Simulation summary

Calculations on BiSF (Pnma) with HSE yield a computed bandgap in the monolayer limit of 3.26 eV.
Calculations on Pt2SnS6 (platinum tin sulfide) (C2/m) with HSE yield a computed bandgap in the monolayer limit of 2.36 eV.
With HSE, we obtain for C30H20Co2N6O8 (P-1) a computed bandgap in the monolayer limit of 2.99 eV.
Calculations on BaPbI4 (barium lead iodide) (C2/m) with HSE yield a computed bandgap in the monolayer limit of 3.65 eV.
With r2SCAN+rVV10, we obtain for MnTaS4 (manganese tantalum sulfide) (Pmn2_1) a computed bandgap in the monolayer limit of 0.00 eV.
With HSE, we obtain for Nb3TeI3Cl4 (P3m1) a computed bandgap in the monolayer limit of 1.69 eV.
With HSE, we obtain for AuInS2 (gold indium sulfide) (Ibam) a computed bandgap in the monolayer limit of 3.65 eV.
With HSE, we obtain for VS2 (vanadium disulfide) (P-3m1) a computed bandgap in the monolayer limit of 0.58 eV.